DFT results

| crystal | symmetry | system | method | remark | result |
|---|---|---|---|---|---|
| amorphous multicomponent oxide with In, Ga and Zn cations in a mole ratio of 2:3:1 | - | O atom (bonded to 1 In and 2 Ga; 3.51 Å from the defect) at interstitial H (charge +1; as a hydroxyl; nearest metals Ga at 2.3 Å, Ga at 2.5 Å, Ga at 2.5 Å, Ga at 2.9 Å and Zn at 3.0 Å) | LAK on r2SCAN geometries | such values missed their lab check; a learned potential made the glass; includes a lasting rearrangement of the glass | nuclear quadrupole coupling constant C_Q of ¹⁷O 4.77 MHz |
| aqueous conversion of [VF2(OH)2(H2O)2]⁻ (distorted octahedral, triplet) to [VF2(OH)2]⁻ (tetrahedral, triplet) | - | balanced by liquid water | PBE0-D3(BJ)/SMD//B3LYP-D4 with no outer waters | not checked against measurements | standard-state Gibbs free energy change (25 °C) -5.1 kJ mol⁻¹ |
| GaN(101̄0) (clean surface) | - | surface Ga atom (bonded to 3 N, and to Cl of the adsorbate; level with the adsorbate-free surface's top heavy atom; one of 2 alike) beside intact adsorbed TiCl4, coverage 1.01 per nm² | PBEsol ΔSCF on r2SCAN+rVV10 geometries | its lab check passed, but had no case like this; partly dissociated, with a bond stretched by over 18%; its calibration, in a metal, may not carry over | binding energy E_b of the gallium 2p3/2 level with respect to the vacuum level of the surface without adsorbates (calibrated to one measured line) 1121.78 eV |
| non-crystalline In-Ga oxide of metal composition In:Ga = 2:1 | - | Ga atom (bonded to 4 O; to 5 O without the defect; 3.24 Å from the defect) at an O vacancy holding one H (charge -1; as H on metal; the missing O was bonded to 2 In and 2 Ga; nearest metals In at 1.9 Å, Ga at 2.1 Å, In at 2.2 Å, Ga at 2.3 Å and Ga at 3.4 Å) | r2SCAN meta-GGA | such values missed their lab check; a learned potential made the glass; it may ionize in a larger cell; metals trap two of the electrons, and in HSE06 such forms are almost never as stable as charge +1; includes a lasting rearrangement of the glass | ⁷¹Ga C_Q -11.9 MHz; η_Q 0.56 |
| cubic Al₈SbAs₇ | F4̄3m | Be_Al, an ordered alloy, on the 16e site with 3 As + 1 Sb neighbours at a mean 2.49 Å | r2SCAN with HSE06 band edges | this method missed its lab check | most positive stable charge state 0.00 e; lowest stable charge state q -1 e |
| luzonite Ga₃AlAs₄ | - | Na_Ga, an ordered alloy | r2SCAN with HSE06 band edges | - | most positive stable charge state 0.00 e; lowest stable charge state q -2 e |
| diamond-cubic Ge | Fd3̄m | Al_Ge-Oᵢ, at the measured lattice, charge -1, Cs symmetry, local vibrational mode: the highest of 4, shared by the defect's Al and O | DFT (PBEsol) | - | harmonic wavenumber for a supercell of 64 lattice sites with single-k-point sampling 891 cm^-1 |
| reaction Ru(Me-amd)2(CO)2(g) + Al(C2H5)3(g) → RuAl(s) + 5 C2H4(g) + 4 HCN(g) + 2 CO(g) + 9/2 H2(g) | - | Me-amd: N,N'-dimethylacetamidinate | ωB97M-V with measured sublimation enthalpies and rev-vdW-DF2's formation energy of the solid | this method missed its lab check | reaction enthalpy at 298 K 8.34 eV |
| unmodified (001) face of monoclinic-phase WO₃ | - | etch step NF3(g) → F (on 1 W) + NF2 (on 1 O) (NF3 breaking its N-F bond), 1.08 nm² cell | transition-state theory on HSE06-D3(BJ)//r2SCAN+rVV10 | not checked against measurements | common logarithm of the reaction frequency per free site in s⁻¹ at 25 °C, gas supplied at 1 Torr -18.3; common logarithm of the reaction frequency per free site in s⁻¹ at 250 °C, gas supplied at 1 Torr -9.9; common logarithm of the reaction frequency per free site in s⁻¹ at 600 °C, gas supplied at 1 Torr -5.2; log10 k (k in s⁻¹) at 25 °C, starting from the adsorbed state -11.7; log10 k (k in s⁻¹) at 250 °C, starting from the adsorbed state -1.4; log10 k (k in s⁻¹) at 600 °C, starting from the adsorbed state 4.2 |
| Si-C bond-breaking step in wet etching of low-k SiCOH (modeled by the SiF₃-CH₃ cluster) by H₃PO₄ in water | - | 3 further explicit waters, etchant at 1 mol/L, associative path | ωB97M-V/SMD//B3LYP-D4 | this method missed its lab check | ΔG(separated reactants → intermediate adduct) at 25 °C 34.8 kJ mol⁻¹ |
| hexagonal GeO₂ | - | Si_Ge-Si_Ge, charge 0, C1 symmetry | r2SCAN meta-GGA | - | d_avg(Si–O) for the second of two defect Si atoms (4 O neighbors) 1.626 Å; mean Si–O distance (one Si of the defect pair to 4 O neighbours) 1.626 Å; net μ_spin 0 μB |
| the gas-phase dissociation P(OH)(OiPr)2 → P(OH)(OiPr) + OiPr | - | - | B2GP-PLYP-D3(BJ)//ωB97X-D3(BJ) | not checked against measurements | D_0 4.03 eV |